Computed values

r2SCAN with spin–orbit coupling predicts that NaTlBe2F6 in C2/c, #15 has a valence-band spin splitting Δ_v of 0.00 meV, a valence-band spin-splitting strength α_v of 0.00 eV Å, a conduction-band spin splitting Δ_c of 0.00 meV and a k-linear conduction-band spin-splitting coefficient of 0.00 eV Å.

r2SCAN with spin–orbit coupling predicts that BaTcH9 in P6_3/mmc, #194 has a valence-band spin splitting Δ_v of 0.00 meV, a valence-band spin-splitting strength α_v of 0.00 eV Å, a conduction-band spin splitting Δ_c of 0.00 meV and a k-linear conduction-band spin-splitting coefficient of 0.00 eV Å.

r2SCAN with spin–orbit coupling predicts that As2TeSe2 in C2/m, #12 has a valence-band spin splitting Δ_v of 0.00 meV, a valence-band spin-splitting strength α_v of 0.00 eV Å, a conduction-band spin splitting Δ_c of 0.00 meV and a k-linear conduction-band spin-splitting coefficient of 0.00 eV Å.

r2SCAN with spin–orbit coupling gives Rb2Tl2S3 in C2/m, #12 a valence-band spin splitting Δ_v of 0.00 meV, a valence-band spin-splitting strength α_v of 0.00 eV Å, a conduction-band spin splitting Δ_c of 0.00 meV and a k-linear conduction-band spin-splitting coefficient of 0.00 eV Å.

r2SCAN with spin–orbit coupling predicts that K2AgSbS4 in Pnn2 has a valence-band spin splitting Δ_v of 0.00 meV, a valence-band spin-splitting strength α_v of 0.05 eV Å and a conduction-band spin splitting Δ_c of 0.00 meV.

r2SCAN with spin–orbit coupling gives SrZr(PO4)2 in P-1 a valence-band spin splitting Δ_v of 0.00 meV, a valence-band spin-splitting strength α_v of 0.00 eV Å, a conduction-band spin splitting Δ_c of 0.00 meV and a k-linear conduction-band spin-splitting coefficient of 0.00 eV Å.

r2SCAN with spin–orbit coupling predicts that CaSb2F12 in C2, #5 has a valence-band spin splitting Δ_v of 0.00 meV and a conduction-band spin splitting Δ_c of 0.00 meV.

r2SCAN with spin–orbit coupling predicts that TlY(SeO4)2 in P-3m1, #164 has a valence-band spin splitting Δ_v of 0.00 meV, a valence-band spin-splitting strength α_v of 0.00 eV Å, a conduction-band spin splitting Δ_c of 0.00 meV and a k-linear conduction-band spin-splitting coefficient of 0.00 eV Å.